At the DFT-r2SCAN level, the (100) CaRuRhC2 surface (No. 119) (11.1 Å slab) shows a D(E) averaged from about 0.2 eV below to about 0.2 eV above EF of 0.307 states/eV per atom.
At the DFT-PBEsol level, a Vac_Pt^{×} center (next to 2 Ni and 10 Pt) in Pt7Ni5 (No. 10) (24 atoms per supercell) (remark: doubtful: it relaxed to a cell whose proportions differ from the given one's by over 8%) shows a D(E) averaged from about 0.4 eV below to about 0.4 eV above EF of 1.531 states/eV per atom, a spin polarization near the Fermi level of -34.47 %, a total spin moment ms of the cell of 9.976 μB and a largest atomic spin magnetic moment of 0.765 μB.